Within mBJ, rhombohedral CaTiO$_{3}$ (calcium titanium trioxide) (R-3, #148) (remark: doubtful) is found to have an electron effective mass of 3.44 m₀.

Within RPBE, orthorhombic ordered Zr$_{0.25}$Ti$_{0.75}$O$_{2}$ (Cmmm, #65) (+3% shear strain between [100] and [010]) (remark: doubtful) is found to have an electron effective mass of 1.04 m₀.

Within DFT (PBEsol), trigonal ScBN$_{2}$ (P3m1, #156) (remark: doubtful) is found to have an electron effective mass of 0.91 m₀.

Within RPBE, tetragonal TlNaI$_{2}$ (P4/mmm, #123) is found to have an electron effective mass of 0.28 m₀.

Within DFT (PBEsol), Ge3SiO8 (C2/m) (+0.75% uniaxial strain along [100]) is found to have an electron effective mass of 0.29 m₀.

Pb2Zn2SSe3 (Pm) was studied in PBE+SOC, where its electron effective mass equals 0.28 m₀.

Within DFT (PBEsol), GeSi2O6 (C2) (+2.4% biaxial strain in the (001) plane, other dimensions held) is found to have an electron effective mass of 0.54 m₀.

Within GLLB-SC, orthorhombic ordered Sn$_{0.25}$Ge$_{0.75}$O$_{2}$ (Immm, #71) (+1.6% uniaxial strain along [010]) is found to have an electron effective mass of 0.26 m₀.

Within DFT (PBEsol), hexagonal Mg$_{2}$Pd$_{3}$O$_{8}$ (P6$_{3}$mc, #186) (+1.12% shear strain between [1-100] and [0001]) (remark: doubtful: the k-points may have missed a band edge, or a crossing of bands) is found to have an electron effective mass of 1.35 m₀.

orthorhombic Cs$_{2}$Al$_{2}$Br$_{3}$Cl$_{3}$ (Fmm2, #42) (on the lattice of Cs2Tl2Br3Cl3) was studied in DFT (PBEsol) (remark: doubtful: a control may not isolate what it is meant to, or may not be quite as described), where its electron effective mass equals 0.49 m₀.

Within PBE+rVV10L, rhombohedral Cd$_{2}$HfGeO$_{6}$ (R3, #146) is found to have an electron effective mass of 0.28 m₀.

Within PBEsol+D3, H2TeO3 (P1) is found to have an electron effective mass of 0.84 m₀.

K2AuCuO4 (Amm2) was studied in PBEsol+U, where its electron effective mass equals 1.37 m₀.

Pb2HfTiO6 (I4mm) (-1% biaxial strain in the (100) plane) was studied in r2SCAN meta-GGA (remark: doubtful), where its electron effective mass equals 0.93 m₀.

Within r2SCAN meta-GGA, InAlO3 (R32) is found to have an electron effective mass of 0.29 m₀.

Within r2SCAN meta-GGA, cubic BaSrZr$_{2}$O$_{6}$ (Fm-3m, #225) is found to have an electron effective mass of 0.51 m₀.

Within DFT (PBE), orthorhombic SiO$_{2}$ (silicon(IV) oxide) (Imma, #74) (+1.6% biaxial strain in the (100) plane) is found to have an electron effective mass of 0.60 m₀. Experimentally, SiO2 (amorphous) has an electron mass of 0.5 m_e (film, tunnelling effective mass, thermally grown thin oxide, Fowler-Nordheim tunnelling).

monoclinic ordered Hf$_{0.75}$Zr$_{0.25}$S$_{2}$ (C2/m, #12) (+2% uniaxial strain along [001]) was studied in rev-vdW-DF2 (remark: doubtful), where its electron effective mass equals 0.56 m₀.

Within WC, tetragonal LaOCl (P4/nmm) (+4.5% biaxial strain in the (100) plane) is found to have an electron effective mass of 1.05 m₀.

Within rev-vdW-DF2, trigonal ordered W$_{0.5}$Mo$_{0.5}$Te$_{2}$ (P-3m1, #164) (-1% biaxial strain in the (0001) plane) is found to have an electron effective mass of 0.45 m₀.

tetragonal Ba$_{2}$ZrPbO$_{6}$ (P4/mmm, #123) was studied in DFT (PBEsol), where its electron effective mass equals 0.30 m₀.

Within DFT (PBEsol), trigonal CaZn$_{2}$P$_{2}$ (P-3m1, #164) (+1% biaxial strain in the (0001) plane) is found to have an electron effective mass of 0.32 m₀.

tetragonal Sc$_{2}$BiO$_{4}$I (P4/mmm, #123) was studied in LDA (VWN), where its electron effective mass equals 0.86 m₀.

hexagonal GaS (gallium monosulfide) (P6$_{3}$mc, #186) (+3.38% shear strain between [1-100] and [11-20]) was studied in r2SCAN+rVV10, where its electron effective mass equals 0.47 m₀.